Relaxed structures from a DFT study of these cases, among others:
- MoF6 adsorbed on a full inhibitor layer of butanal (bound by butanal → C4H7O* + ½ H2; 5.9 per nm²) on bare Mo(110)
- the reaction [C4H7O]* + MoF6 → F* + [C4H7O]MoF5* at a full inhibitor layer of butanal (bound by butanal → C4H7O* + ½ H2; 5.9 per nm²) on bare Mo(110)
- the reaction MoF6 → MoF5* + F* at a full inhibitor layer of butanal (bound by butanal → C4H7O* + ½ H2; 5.9 per nm²) on bare Mo(110)
- the reaction MoF6 → MoF4* + F* + F* at a full inhibitor layer of butanal (bound by butanal → C4H7O* + ½ H2; 5.9 per nm²) on bare Mo(110)
- MoF6 adsorbed on a full inhibitor layer of butanal (bound by butanal → C4H7O* + ½ H2; 5.9 per nm²), less one molecule per cell, on bare Mo(110)
- the reaction MoF6 → MoF4* + F* + F* at a full inhibitor layer of butanal (bound by butanal → C4H7O* + ½ H2; 5.9 per nm²), less one molecule per cell, on bare Mo(110)
- the reaction MoF6 → MoF6* (between the inhibitors) at a full inhibitor layer of butanal (bound by butanal → C4H7O* + ½ H2; 5.9 per nm²), less one molecule per cell, on bare Mo(110)
- the reaction MoF6 → MoF5* + F* at a full inhibitor layer of butanal (bound by butanal → C4H7O* + ½ H2; 5.9 per nm²), less one molecule per cell, on bare Mo(110)

They can include metastable forms and reference structures, such as a clean host or a free molecule. Learned potentials proposed many of the starting structures, and made any amorphous part.

A slab (C36F6H63Mo89O9), relaxed in r2SCAN+rVV10 with the first 44 atoms held:
203
Lattice="12.9631 0 0 -6.1003 11.8623 0 0 0 30" pbc="T T F"
Mo 6.482 0 6
Mo 9.15 0.539 6
Mo 11.819 1.078 6
Mo 1.525 1.618 6
Mo 4.194 2.157 6
Mo 6.863 2.696 6
Mo 9.532 3.235 6
Mo -0.762 3.774 6
Mo 1.906 4.314 6
Mo 4.575 4.853 6
Mo 7.244 5.392 6
Mo -3.05 5.931 6
Mo -0.381 6.47 6
Mo 2.288 7.01 6
Mo 4.957 7.549 6
Mo 7.625 8.088 6
Mo -2.669 8.627 6
Mo 0 9.166 6
Mo 2.669 9.706 6
Mo 5.338 10.245 6
Mo -4.957 10.784 6
Mo -2.288 11.323 6
Mo 0 0 8.223
Mo 2.669 0.539 8.223
Mo 5.338 1.078 8.223
Mo 8.007 1.618 8.223
Mo 10.676 2.157 8.223
Mo 0.381 2.696 8.223
Mo 3.05 3.235 8.223
Mo 5.719 3.774 8.223
Mo 8.388 4.314 8.223
Mo -1.906 4.853 8.223
Mo 0.763 5.392 8.223
Mo 3.431 5.931 8.223
Mo 6.1 6.47 8.223
Mo 8.769 7.01 8.223
Mo -1.525 7.549 8.223
Mo 1.144 8.088 8.223
Mo 3.813 8.627 8.223
Mo 6.482 9.166 8.223
Mo -3.813 9.706 8.223
Mo -1.144 10.245 8.223
Mo 1.525 10.784 8.223
Mo 4.194 11.323 8.223
Mo 4.177 2.15 10.448
Mo 9.555 3.232 10.385
Mo -0.758 3.77 10.448
Mo 0.008 9.169 10.408
Mo 5.318 10.244 10.423
Mo -4.953 10.783 10.427
Mo -2.295 11.314 10.442
Mo 0.366 11.853 10.434
Mo 9.114 0.536 10.474
Mo 11.829 1.067 10.468
Mo 1.517 1.589 10.49
Mo 6.863 2.699 10.518
Mo 1.889 4.263 10.465
Mo 4.591 4.874 10.485
Mo 7.258 5.412 10.49
Mo 9.909 5.92 10.461
Mo -0.353 6.475 10.492
Mo 2.298 7.022 10.456
Mo 4.969 7.548 10.465
Mo 7.627 8.097 10.458
Mo -2.677 8.604 10.473
Mo 2.656 9.696 10.455
Mo 10.675 2.219 12.472
Mo 0.832 5.363 12.537
Mo 2.618 0.523 12.615
Mo 7.972 1.752 12.636
Mo 3.12 3.201 12.59
Mo 5.616 3.82 12.608
Mo 8.478 4.291 12.648
Mo 3.314 5.912 12.555
Mo -1.428 7.604 12.555
Mo 3.767 8.711 12.595
Mo 6.517 9.173 12.588
Mo -3.806 9.741 12.631
Mo -1.187 10.165 12.619
Mo 1.479 10.692 12.602
Mo 12.838 0.042 12.693
Mo 5.333 0.962 12.652
Mo -1.981 4.753 12.678
Mo 6.215 6.57 12.734
Mo 8.779 6.987 12.726
Mo 4.204 11.3 12.68
Mo 0.427 2.587 12.869
Mo 1.056 8.063 12.895
O 7.063 0.431 13.991
F 4.283 7.057 13.959
O 10.17 1.009 14.13
O -0.257 4.392 14.114
O -2.362 6.467 14.086
O 2.157 2.219 14.205
O 6.233 5.088 14.222
O 3.032 10.243 14.151
O -3.978 8.481 14.277
C 11.295 0.281 14.503
F 4.431 3.382 14.451
H -0.392 10.411 14.518
C 7.548 4.822 14.596
F 2.669 5.18 14.579
C 7.8 9.109 14.569
C -1.07 11.336 14.609
C 5.877 0.62 14.711
C -0.388 0.974 14.72
C 7.892 3.413 14.726
C 6.621 8.275 14.686
H 6.98 2.822 14.842
H 6.938 7.23 14.847
O 1.336 7.904 14.787
H -0.582 2.052 14.871
H -5.026 9.931 15.263
H 4.941 11.421 15.278
C -0.192 4.787 15.432
H 7.928 5.514 15.352
C -2.451 6.616 15.447
H 5.945 1.315 15.544
H -2.604 10.122 15.458
C 2.941 10.311 15.527
H -2.957 11.825 15.535
C 2.215 2.675 15.557
H 0.373 5.7 15.587
H 4.704 8.121 15.626
H -1.351 8.361 15.558
C -2.15 11.097 15.645
H 8.387 0.418 15.717
H 9.415 2.197 15.671
H 5.414 9.722 15.7
C 8.898 3.141 15.83
H 9.679 3.906 15.791
C 5.634 8.657 15.775
H 1.234 2.995 15.888
H 9.935 5.832 15.925
H 6.993 11.156 15.91
C 0.263 0.373 15.969
H 1.333 0.552 16.007
H 3.222 9.386 16.002
Mo 3.688 4.217 16.102
C -1.92 7.627 16.123
C 1.629 7.597 16.065
H 3.98 1.654 16.21
H 2.413 6.858 16.19
C 2.566 11.376 16.233
H -1.32 3.229 16.262
C -0.742 4.127 16.447
C 3.109 2.195 16.555
F 4.355 5.978 16.551
F 5.344 3.623 16.803
H 0.315 8.981 16.808
C 1.027 8.214 17.089
H -0.726 10.457 17.141
C -1.573 11.137 17.061
H 11.468 0.756 17.185
H 7.429 2.385 17.236
C 8.219 3.139 17.198
H 6.459 7.292 17.233
C 6.137 8.334 17.177
H 4.899 0.266 17.32
C -0.406 0.832 17.265
F 2.332 4.654 17.302
H 7.74 4.096 17.415
H -3.805 9.193 17.389
H -0.162 1.866 17.502
H 6.965 8.98 17.47
H 8.692 7.518 17.636
C -2.135 7.824 17.596
C 2.529 11.416 17.733
H -2.314 10.85 17.808
C -0.565 4.568 17.865
H -0.216 5.604 17.871
C -3.55 8.279 17.93
H 5.337 8.458 17.908
H 8.818 0.585 18.044
H 2.434 0.825 18.049
C 2.684 1.891 17.972
H 8.934 2.92 17.99
H -1.423 8.556 17.971
H -0.088 0.215 18.109
H -1.928 6.9 18.14
H 1.507 11.203 18.079
H 1.761 2.433 18.184
H 3.365 9.455 18.16
H 4.542 10.759 18.169
H 0.248 3.992 18.325
H 10.277 4.881 18.284
H 3.3 7.329 18.441
C 3.517 10.496 18.435
C 1.233 8.025 18.558
C -1.814 4.389 18.72
H 4.69 1.791 18.827
H 10.906 3.329 18.824
H 2.154 6.086 18.874
C 3.721 2.249 19.033
C 2.387 7.139 19.008
H 0.302 7.638 18.996
H -3.671 8.468 19
H 1.337 9.023 19
H 3.879 3.327 19.08
H 3.418 10.568 19.52
H -1.662 4.794 19.722
H 3.389 1.913 20.017
H 2.598 7.311 20.065

A slab (C36F6H63Mo89O9), relaxed in r2SCAN+rVV10 with the first 44 atoms held:
203
Lattice="12.9631 0 0 -6.1003 11.8623 0 0 0 30" pbc="T T F"
Mo 6.482 0 6
Mo 9.15 0.539 6
Mo 11.819 1.078 6
Mo 1.525 1.618 6
Mo 4.194 2.157 6
Mo 6.863 2.696 6
Mo 9.532 3.235 6
Mo -0.762 3.774 6
Mo 1.906 4.314 6
Mo 4.575 4.853 6
Mo 7.244 5.392 6
Mo -3.05 5.931 6
Mo -0.381 6.47 6
Mo 2.288 7.01 6
Mo 4.957 7.549 6
Mo 7.625 8.088 6
Mo -2.669 8.627 6
Mo 0 9.166 6
Mo 2.669 9.706 6
Mo 5.338 10.245 6
Mo -4.957 10.784 6
Mo -2.288 11.323 6
Mo 0 0 8.223
Mo 2.669 0.539 8.223
Mo 5.338 1.078 8.223
Mo 8.007 1.618 8.223
Mo 10.676 2.157 8.223
Mo 0.381 2.696 8.223
Mo 3.05 3.235 8.223
Mo 5.719 3.774 8.223
Mo 8.388 4.314 8.223
Mo -1.906 4.853 8.223
Mo 0.763 5.392 8.223
Mo 3.431 5.931 8.223
Mo 6.1 6.47 8.223
Mo 8.769 7.01 8.223
Mo -1.525 7.549 8.223
Mo 1.144 8.088 8.223
Mo 3.813 8.627 8.223
Mo 6.482 9.166 8.223
Mo -3.813 9.706 8.223
Mo -1.144 10.245 8.223
Mo 1.525 10.784 8.223
Mo 4.194 11.323 8.223
Mo 4.173 2.17 10.422
Mo 9.564 3.245 10.414
Mo 1.879 4.289 10.444
Mo 9.899 5.951 10.418
Mo 5.332 10.24 10.412
Mo -4.963 10.759 10.436
Mo -2.283 11.315 10.416
Mo 0.378 11.856 10.426
Mo 9.145 0.545 10.475
Mo 11.82 1.078 10.495
Mo 1.539 1.607 10.482
Mo 6.87 2.698 10.453
Mo -0.766 3.773 10.47
Mo 4.584 4.846 10.499
Mo 7.24 5.383 10.469
Mo -0.397 6.471 10.498
Mo 2.279 7.005 10.454
Mo 4.953 7.524 10.471
Mo 7.593 8.08 10.459
Mo -2.69 8.619 10.477
Mo -0.01 9.168 10.455
Mo 2.682 9.684 10.483
Mo 5.314 1.017 12.513
Mo 2.633 0.511 12.577
Mo 8.065 1.627 12.552
Mo 10.683 2.242 12.645
Mo 5.73 3.703 12.641
Mo 8.346 4.323 12.567
Mo 0.789 5.295 12.551
Mo 3.368 5.816 12.606
Mo 8.761 7.004 12.632
Mo 3.775 8.709 12.605
Mo 6.394 9.083 12.643
Mo -3.757 9.795 12.557
Mo -1.181 10.247 12.614
Mo 3.126 3.272 12.726
Mo -2.132 4.931 12.658
Mo -1.461 7.583 12.722
Mo 1.001 8.127 12.664
Mo 1.504 10.788 12.655
Mo 4.253 11.358 12.743
Mo 6.779 11.817 12.679
Mo 0.501 2.494 12.754
Mo 6.088 6.49 12.783
O -1.23 3.544 14.05
F 2.633 7.573 14.006
O 8.455 8.611 14.065
O 3.075 10.195 14.123
O 7.487 0.472 14.205
O 2.065 2.287 14.227
O 6.992 4.647 14.164
O -2.627 6.505 14.181
O 10.369 0.899 14.318
F 4.567 5.995 14.37
O -0.206 8.294 14.431
F 4.426 3.441 14.501
C 11.486 0.112 14.598
C 6.203 0.838 14.564
F 1.143 5.434 14.581
H -0.364 10.662 14.628
C -0.877 11.655 14.569
C 7.269 9.003 14.66
C -0.18 0.782 14.768
C 6.297 7.979 14.794
H 6.777 6.983 14.885
H -0.37 1.826 15.012
H 6.142 1.688 15.238
H 8.462 2.744 15.169
H 3.473 0.782 15.299
H 5.142 11.183 15.305
C 1.918 3.075 15.391
C -1.335 3.936 15.366
Mo 3.067 4.85 15.438
H 7.361 9.804 15.377
H -2.705 10.903 15.363
C 7.047 4.239 15.482
H -0.833 4.88 15.545
C -3.037 6.646 15.498
H -2.517 8.636 15.538
C 2.746 10.063 15.455
H -4.748 11.263 15.49
C -2.04 11.755 15.535
H 0.87 3.316 15.565
H -0.223 6.613 15.618
C -0.103 7.686 15.644
H 4.302 7.75 15.619
H 2.439 9.053 15.708
C 5.241 8.247 15.843
H 5.022 9.317 15.83
C 0.745 0.226 15.857
C 7.82 3.238 15.9
H 9.509 5.735 15.914
H 9.163 0.181 16.067
H 1.466 1 16.102
H 6.343 4.768 16.109
C -2.957 7.826 16.11
H 10.534 2.338 16.186
C 11.017 3.294 16.359
C 2.779 11.04 16.36
H 3.679 2.505 16.544
C 2.733 3.038 16.556
F 4.567 4.957 16.675
F 2.209 5.976 16.671
C 0.094 8.292 16.815
H 0.219 9.369 16.861
H 6.268 10.811 17.044
C -1.641 11.797 17.01
H 5.112 0.785 17.225
H 7.327 1.623 17.152
C 5.687 7.847 17.247
C 6.895 11.699 17.152
C 7.76 2.628 17.266
H 5.896 6.779 17.298
H -4.275 8.923 17.319
H -1.113 10.887 17.302
H 12.35 0.648 17.497
C -3.464 8.193 17.46
H 3.572 0.027 17.643
H 8.774 2.438 17.633
H 6.578 8.399 17.554
C 10.929 3.932 17.71
H -1.438 4.849 17.706
H 1.19 3.811 17.811
H 0.017 6.433 17.802
H 8.27 6.442 17.804
C 2.434 10.777 17.787
C 2.073 3.171 17.91
H 9.894 4.253 17.875
H 2.154 9.731 17.897
H -5.34 11.489 17.941
H 5.937 3.571 17.982
H 4.891 8.053 17.968
H -2.68 8.757 17.98
C 0.053 7.489 18.082
H 1.554 11.371 18.072
H 1.7 2.176 18.199
C 6.966 3.405 18.305
C 9.014 7.045 18.328
H 7.409 4.388 18.486
H 10.008 0.27 18.626
H -3.12 6.393 18.606
H 2.167 7.519 18.573
H -0.886 7.698 18.614
H 4.438 10.455 18.553
C 3.578 11.099 18.745
H -0.582 2.704 18.77
H 3.328 4.711 18.767
H 10.716 2.155 18.944
C 11.35 3.041 18.875
C 2.979 3.708 19.009
H 3.857 3.07 19.135
C 1.208 7.693 19.061
H 8.553 7.417 19.245
H 6.949 2.866 19.254
H 1.203 8.699 19.486
H -1.7 3.58 19.82
H 3.272 10.959 19.785
H 1.123 6.989 19.892
H 2.447 3.738 19.962

A slab (C36H63Mo88O9), relaxed in r2SCAN+rVV10 with the first 44 atoms held:
196
Lattice="12.9631 0 0 -6.1003 11.8623 0 0 0 27.5" pbc="T T F"
Mo 6.482 0 6
Mo 9.15 0.539 6
Mo 11.819 1.078 6
Mo 1.525 1.618 6
Mo 4.194 2.157 6
Mo 6.863 2.696 6
Mo 9.532 3.235 6
Mo -0.762 3.774 6
Mo 1.906 4.314 6
Mo 4.575 4.853 6
Mo 7.244 5.392 6
Mo -3.05 5.931 6
Mo -0.381 6.47 6
Mo 2.288 7.01 6
Mo 4.957 7.549 6
Mo 7.625 8.088 6
Mo -2.669 8.627 6
Mo 0 9.166 6
Mo 2.669 9.706 6
Mo 5.338 10.245 6
Mo -4.957 10.784 6
Mo -2.288 11.323 6
Mo 0 0 8.223
Mo 2.669 0.539 8.223
Mo 5.338 1.078 8.223
Mo 8.007 1.618 8.223
Mo 10.676 2.157 8.223
Mo 0.381 2.696 8.223
Mo 3.05 3.235 8.223
Mo 5.719 3.774 8.223
Mo 8.388 4.314 8.223
Mo -1.906 4.853 8.223
Mo 0.763 5.392 8.223
Mo 3.431 5.931 8.223
Mo 6.1 6.47 8.223
Mo 8.769 7.01 8.223
Mo -1.525 7.549 8.223
Mo 1.144 8.088 8.223
Mo 3.813 8.627 8.223
Mo 6.482 9.166 8.223
Mo -3.813 9.706 8.223
Mo -1.144 10.245 8.223
Mo 1.525 10.784 8.223
Mo 4.194 11.323 8.223
Mo 6.475 0 10.444
Mo 4.192 2.179 10.395
Mo 9.542 3.249 10.441
Mo 4.565 4.836 10.447
Mo -3.05 5.936 10.427
Mo 2.294 7.008 10.424
Mo 4.968 7.528 10.436
Mo 7.616 8.083 10.441
Mo 5.333 10.235 10.435
Mo -4.964 10.756 10.433
Mo -2.282 11.324 10.43
Mo 9.14 0.538 10.483
Mo 11.813 1.081 10.502
Mo 1.529 1.609 10.475
Mo 6.858 2.704 10.476
Mo -0.769 3.747 10.502
Mo 1.881 4.305 10.469
Mo 7.247 5.381 10.468
Mo -0.394 6.483 10.506
Mo -2.683 8.621 10.479
Mo 0.004 9.161 10.482
Mo 2.687 9.69 10.46
Mo 2.664 0.54 12.534
Mo 0.891 5.375 12.53
Mo 12.927 0.02 12.639
Mo 5.262 1.086 12.592
Mo 8.06 1.594 12.568
Mo 3.076 3.284 12.613
Mo 8.289 4.336 12.63
Mo -2.062 4.894 12.645
Mo 3.451 6.004 12.564
Mo 6.038 6.469 12.604
Mo 8.803 6.963 12.637
Mo 3.717 8.622 12.576
Mo 6.452 9.099 12.63
Mo -3.765 9.75 12.572
Mo -1.203 10.25 12.619
Mo 1.532 10.731 12.645
Mo 10.63 2.196 12.678
Mo 5.637 3.749 12.692
Mo -1.45 7.559 12.741
Mo 1.098 8.074 12.685
Mo 0.441 2.577 12.789
Mo 4.282 11.357 12.766
O -1.351 3.494 14.1
O 8.393 8.55 14.079
O 3.138 10.082 14.119
O 7.548 0.396 14.196
O 1.594 3.741 14.191
O -2.619 6.491 14.19
O 6.95 4.317 14.328
O 10.446 0.835 14.389
O 0.055 7.894 14.491
H -0.354 10.59 14.532
C -0.848 11.615 14.537
C 11.618 0.119 14.606
C 6.27 0.77 14.573
H 6.789 6.753 14.607
C 6.233 7.732 14.621
C -0.072 0.869 14.71
C 7.163 8.819 14.668
H -0.287 1.894 15.015
H 0.84 6.116 15.235
H 6.249 1.528 15.349
H 8.735 2.758 15.341
H -4.803 11.183 15.334
H 5.368 11.164 15.319
C -1.423 3.922 15.397
H 4.317 7.089 15.383
C 2.753 9.916 15.427
H -2.724 11.046 15.408
C 1.776 3.572 15.534
H 3.864 3.596 15.509
H -1.041 4.933 15.524
C -2.991 6.647 15.508
C 0.41 7.085 15.516
H 7.187 9.543 15.477
H 3.816 0.869 15.643
H 1.833 0.951 15.615
C 6.976 3.812 15.587
H -2.269 8.574 15.614
H 2.326 8.932 15.617
C -1.887 11.71 15.635
C 0.959 0.302 15.671
C 5.141 7.753 15.668
H 4.72 8.76 15.72
H 9.459 5.775 15.908
C 7.944 3.015 16.044
H 0.85 3.483 16.099
C 2.967 3.496 16.124
H 3.278 11.807 16.146
H 6.108 4.098 16.18
C -2.789 7.789 16.16
H 10.711 2.224 16.319
C 11.079 3.237 16.442
C 2.87 10.833 16.387
C 0.289 7.437 16.8
H 6.126 6.372 17.024
C 5.673 7.367 17.046
H -0.122 8.419 17.019
H -0.869 10.375 17.009
C -1.315 11.372 17.011
C 0.49 0.229 17.123
H 7.692 1.224 17.104
H 6.514 11.401 17.248
H 5.568 0.217 17.296
C 7.926 2.271 17.34
H 6.441 8.069 17.381
H -4 8.948 17.433
H 0.16 1.21 17.469
C -3.264 8.134 17.532
C 3.119 3.258 17.591
H 1.03 5.61 17.597
H 3.706 2.343 17.749
H -1.576 4.91 17.687
H 8.934 2.235 17.765
C -1.966 3.894 17.782
H 8.32 6.472 17.791
H 4.874 7.356 17.791
H 2.024 9.545 17.84
C 2.484 10.534 17.797
H -2.093 11.395 17.779
H -4.801 11.756 17.779
H 4.77 4.64 17.885
H 5.915 2.689 18.044
H 2.135 3.064 18.032
C 0.609 6.554 17.96
H 9.941 4.007 18.056
H -2.433 8.583 18.092
H 1.723 11.245 18.143
H 3.191 5.326 18.224
C 3.792 4.423 18.315
C 9.098 6.998 18.346
C 6.947 2.775 18.388
H -0.324 6.295 18.479
H 2.501 7.46 18.548
H 4.441 9.865 18.457
H 7.128 3.827 18.628
H -3.103 6.269 18.62
H -0.165 3.121 18.718
C 3.683 10.598 18.744
H 4.151 11.586 18.711
C -1.241 3.158 18.904
H 11.367 2.129 19.002
C 1.538 7.195 18.99
H 7.036 2.197 19.31
H 8.65 7.38 19.266
H 3.937 4.205 19.376
H 1.096 8.111 19.391
H 1.722 6.52 19.828
H 3.388 10.398 19.777
H -1.398 3.659 19.862

A slab (C36F6H63Mo89O9, net moment 1.1 μB), relaxed in r2SCAN+rVV10 with the first 44 atoms held:
203
Lattice="12.9631 0 0 -6.1003 11.8623 0 0 0 30" pbc="T T F"
Mo 6.482 0 6
Mo 9.15 0.539 6
Mo 11.819 1.078 6
Mo 1.525 1.618 6
Mo 4.194 2.157 6
Mo 6.863 2.696 6
Mo 9.532 3.235 6
Mo -0.762 3.774 6
Mo 1.906 4.314 6
Mo 4.575 4.853 6
Mo 7.244 5.392 6
Mo -3.05 5.931 6
Mo -0.381 6.47 6
Mo 2.288 7.01 6
Mo 4.957 7.549 6
Mo 7.625 8.088 6
Mo -2.669 8.627 6
Mo 0 9.166 6
Mo 2.669 9.706 6
Mo 5.338 10.245 6
Mo -4.957 10.784 6
Mo -2.288 11.323 6
Mo 0 0 8.223
Mo 2.669 0.539 8.223
Mo 5.338 1.078 8.223
Mo 8.007 1.618 8.223
Mo 10.676 2.157 8.223
Mo 0.381 2.696 8.223
Mo 3.05 3.235 8.223
Mo 5.719 3.774 8.223
Mo 8.388 4.314 8.223
Mo -1.906 4.853 8.223
Mo 0.763 5.392 8.223
Mo 3.431 5.931 8.223
Mo 6.1 6.47 8.223
Mo 8.769 7.01 8.223
Mo -1.525 7.549 8.223
Mo 1.144 8.088 8.223
Mo 3.813 8.627 8.223
Mo 6.482 9.166 8.223
Mo -3.813 9.706 8.223
Mo -1.144 10.245 8.223
Mo 1.525 10.784 8.223
Mo 4.194 11.323 8.223
Mo 4.171 2.167 10.423
Mo 9.564 3.245 10.413
Mo 1.878 4.288 10.444
Mo 9.901 5.952 10.417
Mo 5.331 10.241 10.41
Mo -4.962 10.761 10.436
Mo -2.282 11.314 10.415
Mo 0.377 11.855 10.426
Mo 9.143 0.545 10.475
Mo 11.819 1.077 10.495
Mo 1.539 1.605 10.483
Mo 6.87 2.698 10.453
Mo -0.766 3.773 10.471
Mo 4.585 4.845 10.5
Mo 7.241 5.387 10.472
Mo -0.396 6.469 10.498
Mo 2.28 7.003 10.454
Mo 4.955 7.524 10.469
Mo 7.595 8.081 10.459
Mo -2.691 8.619 10.477
Mo -0.01 9.167 10.453
Mo 2.681 9.684 10.482
Mo 5.314 1.016 12.512
Mo 2.629 0.512 12.585
Mo 8.063 1.629 12.552
Mo 10.682 2.242 12.646
Mo 5.728 3.704 12.639
Mo 8.348 4.325 12.565
Mo 0.794 5.292 12.557
Mo 3.372 5.813 12.606
Mo 8.773 7.01 12.633
Mo 3.772 8.713 12.601
Mo 6.393 9.081 12.636
Mo -3.756 9.796 12.558
Mo -1.181 10.245 12.613
Mo 3.127 3.269 12.728
Mo -2.13 4.931 12.658
Mo -1.457 7.582 12.726
Mo 1.003 8.126 12.663
Mo 1.503 10.784 12.656
Mo 4.25 11.358 12.742
Mo 6.775 11.814 12.681
Mo 0.497 2.487 12.755
Mo 6.088 6.5 12.797
F 2.632 7.566 13.996
O -1.236 3.543 14.051
O 8.485 8.614 14.079
O 3.074 10.192 14.121
O 7.486 0.47 14.201
O 2.069 2.258 14.21
O 6.991 4.662 14.15
O -2.619 6.5 14.184
O 10.364 0.897 14.315
F 4.605 6.043 14.322
O -0.201 8.288 14.431
F 4.443 3.421 14.483
C 11.478 0.108 14.598
C 6.202 0.833 14.564
F 1.117 5.418 14.578
H -0.362 10.657 14.622
C -0.877 11.651 14.569
C 7.293 9.012 14.654
C -0.187 0.776 14.769
C 6.316 7.993 14.788
H 6.8 6.998 14.881
H -0.38 1.819 15.012
H 6.139 1.685 15.235
H 8.443 2.751 15.157
H 3.467 0.765 15.305
H 5.131 11.179 15.304
C 1.896 3.052 15.382
C -1.342 3.931 15.369
Mo 3.054 4.806 15.441
H 7.376 9.818 15.365
H -2.696 10.886 15.371
H 0.843 3.275 15.536
C 7.044 4.259 15.473
C -3.029 6.637 15.502
H -2.501 8.625 15.549
C 2.746 10.056 15.453
H -4.741 11.27 15.489
C -2.039 11.743 15.539
H -0.832 4.869 15.554
H -0.201 6.604 15.616
C -0.095 7.677 15.644
H 4.314 7.761 15.592
H 2.442 9.044 15.705
C 5.252 8.254 15.83
H 5.039 9.325 15.828
C 0.737 0.221 15.86
C 7.806 3.25 15.89
H 9.513 5.726 15.913
H 9.159 0.175 16.065
H 1.446 1.002 16.115
H 6.342 4.794 16.097
C -2.947 7.814 16.117
H 10.514 2.335 16.178
C 11.003 3.287 16.357
C 2.776 11.034 16.358
H 3.636 2.478 16.562
C 2.687 3.007 16.565
F 4.561 4.906 16.659
F 2.232 5.987 16.683
C 0.096 8.284 16.815
H 0.209 9.363 16.863
H 6.269 10.782 17.032
C -1.634 11.791 17.012
H 7.307 1.635 17.139
C 6.886 11.675 17.147
H 5.108 0.788 17.224
C 5.682 7.834 17.233
C 7.744 2.637 17.255
H 5.878 6.762 17.275
H -4.267 8.913 17.32
H -1.094 10.889 17.304
H 12.332 0.615 17.496
C -3.458 8.181 17.465
H 3.58 0.011 17.647
H 8.758 2.443 17.619
H 6.576 8.372 17.556
C 10.916 3.919 17.711
H -1.437 4.827 17.717
H 1.13 3.777 17.798
H 0.038 6.422 17.797
H 8.27 6.433 17.803
C 2.432 10.769 17.785
C 2.012 3.136 17.908
H 9.884 4.256 17.87
H 4.88 8.039 17.948
H 2.14 9.726 17.892
H -5.349 11.468 17.938
H 5.926 3.584 17.979
H -2.675 8.743 17.99
C 0.062 7.477 18.08
H 1.561 11.374 18.074
H 1.637 2.145 18.207
C 6.955 3.415 18.297
C 9.013 7.034 18.331
H 7.401 4.396 18.48
H 4.434 10.417 18.543
H 10.026 0.238 18.628
H -3.123 6.38 18.612
H 2.175 7.518 18.568
H -0.878 7.677 18.613
C 3.583 11.071 18.742
H -0.623 2.664 18.776
H 3.256 4.689 18.754
H 10.664 2.141 18.935
C 11.313 3.016 18.875
C 2.911 3.687 19.007
H 3.792 3.054 19.141
C 1.216 7.688 19.059
H 6.94 2.873 19.245
H 8.548 7.406 19.245
H 1.205 8.693 19.485
H -1.735 3.553 19.822
H 3.278 10.929 19.781
H 1.136 6.981 19.888
H 2.378 3.726 19.959
